DFT results

tetragonal Pt2ScZn in #123, neutral Sc vacancy defect, supercell size: 32 atoms; DFT (r2SCAN); mean outward shift of the defect site's first shell of neighbours: -0.009 Å; largest shift of a host atom: 0.185 Å
orthorhombic Al3As4In in #24, neutral As vacancy defect (next to 4 Al), supercell size: 32 atoms; DFT (r2SCAN); mean outward shift of the defect site's first shell of neighbours: -0.142 Å; largest shift of a host atom: 0.744 Å
Ta5BGe3 in P63/mcm, neutral Ge vacancy, 36-atom cell; DFT (r2SCAN); mean outward shift of the defect site's first shell of neighbours: -0.043 Å; largest shift of a host atom: 0.101 Å
rhombohedral Au3GeSc4 in #166, neutral Au vacancy defect (next to 6 Au and 8 Sc), supercell size: 32 atoms; DFT (r2SCAN); mean outward shift of the defect site's first shell of neighbours: -0.044 Å; largest shift of a host atom: 0.118 Å
tetragonal Ag5Pt in #123, neutral Ag vacancy defect (site 3 of 3), supercell size: 24 atoms; DFT (r2SCAN); mean outward shift of the defect site's first shell of neighbours: -0.039 Å; largest shift of a host atom: 0.075 Å
ScVCr2O6 in R3, neutral Sc vacancy, 40-atom cell; DFT (r2SCAN); mean outward shift of the defect site's first shell of neighbours: 0.176 Å; largest shift of a host atom: 0.232 Å
Pd3Cu13 in Amm2, neutral Pd-on-Cu antisite (site 6 of 7), 32-atom cell; DFT (r2SCAN); mean outward shift of the defect site's first shell of neighbours: 0.039 Å; largest shift of a host atom: 0.069 Å
tetragonal Ag6As5Ba2 in #139, neutral Ag vacancy defect (4-fold site), supercell size: 26 atoms; DFT (r2SCAN); mean outward shift of the defect site's first shell of neighbours: -0.025 Å; largest shift of a host atom: 0.097 Å
tetragonal Al5Ni4Ru in #83, neutral Ru-on-Ni antisite, supercell size: 30 atoms; DFT (r2SCAN); mean outward shift of the defect site's first shell of neighbours: 0.018 Å; largest shift of a host atom: 0.049 Å
orthorhombic Fe3Ni3Pt2 in #47, neutral Fe-on-Ni antisite (next to 4 Fe, 4 Ni and 4 Pt), supercell size: 32 atoms; DFT (r2SCAN); mean outward shift of the defect site's first shell of neighbours: 0.016 Å; largest shift of a host atom: 0.035 Å
hexagonal Ni2Sn2Zn3 in #194, neutral Ni vacancy defect (8-fold site), supercell size: 42 atoms; DFT (r2SCAN); mean outward shift of the defect site's first shell of neighbours: -0.033 Å; largest shift of a host atom: 0.036 Å
tetragonal CaGe2Ru2Sr in #99, neutral Ca-on-Sr antisite, supercell size: 24 atoms; DFT (r2SCAN); mean outward shift of the defect site's first shell of neighbours: -0.006 Å; largest shift of a host atom: 0.033 Å